We ran r2SCAN+D4 on Ra4HgSb (Cmmm, orthorhombic) and found that its largest atomic moment is 0.06 μB.
When YCo3Ni2 (P6/mmm, hexagonal) is calculated with r2SCAN, the largest atomic moment is 1.87 μB, the magnetisation is 0.82 T, the size of the spin polarisation at Fermi level is 68 % and the lead of parallel spins over the best other order is 26 meV per magnetic atom.
When U3ZrN4 (Cmmm) is calculated with r2SCAN, the largest atomic moment is 1.68 μB, the magnetisation is 0.55 T, the size of the spin polarisation at Fermi level is 43 % and the lead of parallel spins over the best other order is 6 meV per magnetic atom.
When UMo6S8 (R-3) is calculated with r2SCAN, the largest atomic moment is 2.40 μB, the magnetisation is 0.00 T, the size of the spin polarisation at Fermi level is 0.00 % and the lead of parallel spins over the best other order is -6 meV per magnetic atom.
When K2Cu3SnO6 (P-3m1) is calculated with r2SCAN+U+rVV10, the largest atomic moment is 0.62 μB, the magnetisation is 0.00 T and the lead of parallel spins over the best other order is -3 meV per magnetic atom.
We ran r2SCAN on Mn3CuAl3Si (Amm2) and found that its largest atomic moment is 2.97 μB, its magnetisation is 0.00 T, its size of the spin polarisation at Fermi level is 0.00 % and its lead of parallel spins over the best other order is -25 meV per magnetic atom.
We ran HSE06 on Cs2KGdH6 (Fm-3m, cubic) (remark: the magnetic order is undecided) and found that its largest atomic moment is 6.86 μB, its magnetisation is 0.35 T and its lead of parallel spins over the best other order is 0.0 meV per magnetic atom.
When Co3Ge2O5Cl4 (Cm, monoclinic) is calculated with r2SCAN+U+rVV10 (remark: the magnetic order is undecided), the largest atomic moment is 2.59 μB, the magnetisation is 0.48 T and the lead of parallel spins over the best other order is 0.0 meV per magnetic atom.
We ran r2SCAN on MnFe6Hg (P4/nmm, tetragonal) (remark: the magnetic order is undecided) and found that its largest atomic moment is 3.71 μB, its magnetisation is 2.16 T, its size of the spin polarisation at Fermi level is 59 % and its lead of parallel spins over the best other order is 2 meV per magnetic atom.
When Sr3Ru4O16 (P-4) is calculated with r2SCAN+U (remark: the magnetic order is undecided), the largest atomic moment is 0.81 μB, the magnetisation is 0.07 T, the size of the spin polarisation at Fermi level is 100 % and the lead of parallel spins over the best other order is -2 meV per magnetic atom.
We ran r2SCAN on V5O9 (P-1, triclinic) and found that its largest atomic moment is 1.21 μB, its magnetisation is 0.00 T and its lead of parallel spins over the best other order is -7 meV per magnetic atom.
When Fe2MoN3 (P63/mmc) is calculated with r2SCAN, the largest atomic moment is 3.26 μB, the magnetisation is 0.00 T, the size of the spin polarisation at Fermi level is 0.00 % and the lead of parallel spins over the best other order is -83 meV per magnetic atom.